{"formula": "reaction WH2Cp2* → WH2(Cp)* + (Cp)* on W(110)", "xc": "rev-vdW-DF2", "remark": "this method missed its lab check; an adsorbate's ring lies on the surface, and has nearly left its metal; the barrier may be too low, as DFT didn't follow the whole path; the barrier may be far too high, as the path may not begin at the reactant's lowest pose; it probably has a faster way to split", "activation barrier from the adsorbed reactant [eV]": 0.46}
{"formula": "reaction Ru(EtCp)(dmpd)* → Ru(cyclo[C(CH2CH3)CCHCHCH])(dmpd)* + H* on Ru(10-15) precovered with 11.8 H per nm²", "case": "1.69 nm² cell, dmpd: 2,4-dimethylpentadienyl", "xc": "RPBE//rev-vdW-DF2", "remark": "the barrier may be far too high, as the path may not begin at the reactant's lowest pose; the reactant is unbound in this method, so this means little", "activation barrier from the adsorbed reactant [eV]": 1.37}
{"formula": "the reaction HI* → H* + I* on Rh(111) precovered with 2.5 Me-amd per nm²", "case": "1.57 nm² cell, Me-amd: N,N'-dimethylacetamidinate", "xc": "r2SCAN+rVV10//rev-vdW-DF2", "remark": "the same calculation in rev-vdW-DF2 missed its lab check on clean surfaces' barriers; the saddle is mainly another motion than the bond's breaking; the slab's lower magnetic state isn't used", "activation barrier from the adsorbed reactant [eV]": 0.03, "reverse activation barrier from the separately adsorbed products [eV]": 2.31}
{"formula": "the reaction Si3H8* → SiH3SiHSiH3* + H* on Si-terminated CoSi2(111) precovered with 3.6 CO per nm²", "case": "1.12 nm² cell", "xc": "r2SCAN+rVV10//rev-vdW-DF2", "remark": "the same calculation in rev-vdW-DF2 missed its lab check on clean surfaces' barriers", "activation barrier from the adsorbed reactant [eV]": 0.48}
{"formula": "Rh(CH2CHCH2)(CO)2(ads) → Rh(CH2CHCH)(CO)2(ads) + H(ads) on RhSi(011) (MnP structure, b < a < c), Si termination, Si precoverage 12.6 nm⁻²", "case": "1.58 nm² of surface per periodic cell", "xc": "RPBE//rev-vdW-DF2", "remark": "an adsorbed state may be short-lived; the surface itself rearranges; the search may have missed a lower arrangement of the layer", "activation barrier from the adsorbed reactant [eV]": 1.39}
{"formula": "reaction HfCp2* → Hf(Cp)* + (Cp)* on Si-terminated HfSi(210) (axes b < c < a)", "xc": "RPBE//rev-vdW-DF2", "remark": "DFT didn't follow the whole path", "activation barrier from the adsorbed reactant [eV]": 0.59}
{"formula": "decomposition of SiCl2N(CH3)2* into SiClN(CH3)2* and Cl* over Ni/Si-terminated NiSi(010) (lattice constants ordered b < a < c)", "xc": "optB88-vdW//rev-vdW-DF2", "remark": "the same calculation in rev-vdW-DF2 missed its lab check; the barrier may be too low, as DFT didn't follow the whole path", "activation barrier from the adsorbed reactant [eV]": 0.27}
{"formula": "reaction Ti(N(CH3)2)2Cl2* → Ti(N(CH3)2)Cl2* + N(CH3)2* on Al-terminated γ-TiAl(110) precovered with 6.6 H per nm²", "case": "1.37 nm² of surface per periodic cell", "xc": "RPBE//rev-vdW-DF2", "remark": "the layer rearranges into a lower form than its reference; counts from the reactant's rearranged layer", "activation barrier from the adsorbed reactant [eV]": 0.70}
{"formula": "the reaction SiH3N(CH3)2* → N(CH3)2* + SiH3* on Si-terminated IrSi(011) (axes b < a < c) precovered with 3.8 N(CH3)2 per nm²", "case": "1.57 nm² cell", "xc": "r2SCAN+rVV10//rev-vdW-DF2", "remark": "the same calculation in rev-vdW-DF2 missed its lab check on clean surfaces' barriers; the layer rearranges into a higher form than its reference, and a lower one may exist; it may split as it lands; only an estimate, as no saddle converged", "activation barrier from the adsorbed reactant [eV]": 0.09}
{"formula": "CH3CH2I* dissociation to CH3CHI* and H* on the Mo(110) surface at a Cp precoverage of 2.3 nm⁻²", "case": "1.75 nm² of surface per periodic cell", "xc": "RPBE//rev-vdW-DF2", "remark": "only an estimate, as no saddle converged; a reactant or product has no intact minimum; further bonds break past the saddle", "activation barrier from the adsorbed reactant [eV]": 0.90}
{"formula": "decomposition of Al(CH3)2Cl* to Al(CH3)Cl* + CH3* on PF3-covered Al/Rh-terminated RhAl(110) at 3.0 PF3/nm²", "case": "1.01 nm² of surface per periodic cell", "xc": "optB88-vdW//rev-vdW-DF2", "remark": "the same calculation in rev-vdW-DF2 missed its lab check on clean surfaces' barriers", "activation barrier from the adsorbed reactant [eV]": 0.07, "energy of the transition state relative to the gas-phase reactant [eV]": -1.33, "energy of the transition state less that on the clean surface, both relative to the gas [eV]": 0.23}
{"formula": "reaction H2* → 2 H* on Si-terminated tetragonal WSi2(112) precovered with 9.6 N per nm²", "case": "1.24 nm² of surface per periodic cell", "xc": "optB88-vdW//rev-vdW-DF2", "remark": "the same calculation in rev-vdW-DF2 missed its lab check on clean surfaces' barriers; the surface itself rearranges; the layer rearranges into a lower form than its reference; the layer has a lower arrangement that the search missed; counts from the reactant's rearranged layer; the top may be too high, as its layer is in a higher form than the reactant's; may include a further rebuilding of the surface", "activation barrier from the adsorbed reactant [eV]": 1.44}
{"formula": "decomposition of surface-bound CF4 to surface-bound CF3 and fluorine adatom on Ir(100)", "xc": "optB88-vdW//rev-vdW-DF2", "remark": "the same calculation in rev-vdW-DF2 missed its lab check", "activation barrier from the adsorbed reactant [eV]": 1.89, "energy of the transition state relative to the gas-phase reactant [eV]": 1.67}
{"formula": "elementary step Al(C2H5)2Cl* → Al(C2H5)2* + Cl* on D0₂₃-type ZrAl3(110) with Al termination", "xc": "optB88-vdW//rev-vdW-DF2", "remark": "the same calculation in rev-vdW-DF2 missed its lab check; a reactant or product has no intact minimum", "activation barrier from the adsorbed reactant [eV]": 0.14, "energy of the transition state relative to the gas-phase reactant [eV]": -1.48}
{"formula": "splitting of chemisorbed AlHCl into adsorbed AlCl and a hydrogen adatom on Al-terminated NiAl(100)", "xc": "RPBE//rev-vdW-DF2", "activation barrier from the adsorbed reactant [eV]": 0.34}
{"formula": "reaction Ni(tmeda)(C2H5)Cl* → Ni(tmeda)(C2H4)Cl* + H* on Ni(111)", "case": "tmeda: tetramethylethylenediamine", "xc": "r2SCAN+rVV10//rev-vdW-DF2", "remark": "the same calculation in rev-vdW-DF2 missed its lab check", "activation barrier from the adsorbed reactant [eV]": 0.62}
{"formula": "the reaction SiH2I2* → SiHI2* + H* on Si-terminated NbSi2(10-12) precovered with 13.7 Si per nm²", "case": "1.53 nm² cell", "xc": "optB88-vdW//rev-vdW-DF2", "remark": "the same calculation in rev-vdW-DF2 missed its lab check on clean surfaces' barriers; the layer has a lower arrangement that the search missed", "activation barrier from the adsorbed reactant [eV]": 0.58, "reverse activation barrier from the separately adsorbed products [eV]": 1.51, "energy of the transition state relative to the gas-phase reactant [eV]": -0.19}
{"formula": "the reaction AlHI* → AlH* + I* on Al/Cu-terminated η2-CuAl(001) (axes b < c < a)", "xc": "r2SCAN+rVV10//rev-vdW-DF2", "remark": "the same calculation in rev-vdW-DF2 missed its lab check", "activation barrier from the adsorbed reactant [eV]": 0.39}
{"formula": "N(CH3)2* dissociation into CH3NCH2* and H* on Si-terminated Mo3Si(110) with 11.8 preadsorbed O atoms per nm²", "case": "1.35 nm² of surface per periodic cell", "xc": "rev-vdW-DF2", "remark": "this method missed its lab check on clean surfaces' barriers; the surface itself rearranges; the layer has a lower arrangement that the search missed", "activation barrier from the adsorbed reactant [eV]": 1.05}
{"formula": "surface reaction SiH3CH3* → CH3* + SiH3* on CoSi(100) (Co/Si termination) precovered with 0.6 iPr-dad/nm²", "case": "1.56 nm² cell, iPr-dad: 1,4-diisopropyl-1,4-diazabutadiene", "xc": "optB88-vdW//rev-vdW-DF2", "remark": "the same calculation in rev-vdW-DF2 missed its lab check on clean surfaces' barriers; an adsorbed state may be short-lived; it may split as it lands; the barrier may be too high, as the path starts above the reactants' lowest state", "activation barrier from the adsorbed reactant [eV]": 1.14}
{"formula": "the reaction CNH2* → CNH* + H* on Si-terminated Mo5Si3(110)", "xc": "rev-vdW-DF2", "remark": "this method missed its lab check", "activation barrier from the adsorbed reactant [eV]": 1.50}
{"formula": "reaction Ni(tmeda)(C2H5)Cl* → Ni(tmeda)Cl* + C2H5* on Al-terminated Ni2Al3(10-11)", "case": "tmeda: tetramethylethylenediamine", "xc": "rev-vdW-DF2", "remark": "this method missed its lab check; a bond is so stretched that an adsorbate may be little more than its pieces; a pose with a barely broken bond is lower", "activation barrier from the adsorbed reactant [eV]": 0.30}
{"formula": "the reaction AlCl3* → AlCl2* + Cl* on Al-terminated Al3Ti(110) precovered with 15.0 F per nm²", "case": "1.4 nm² cell", "xc": "r2SCAN+rVV10//rev-vdW-DF2", "remark": "the same calculation in rev-vdW-DF2 missed its lab check on clean surfaces' barriers; the surface itself rearranges; the layer rearranges into a lower form than its reference; an adsorbed state may be short-lived; the saddle has no imaginary mode on a rigid slab; counts from the reactant's rearranged layer; may include a further rebuilding of the surface", "activation barrier from the adsorbed reactant [eV]": 0.76}
{"formula": "SiHCH3* → CH3* + SiH* on the Sc/Si-terminated ScSi(010) surface (lattice parameters c < a < b)", "xc": "rev-vdW-DF2", "remark": "this method missed its lab check", "activation barrier from the adsorbed reactant [eV]": 0.55}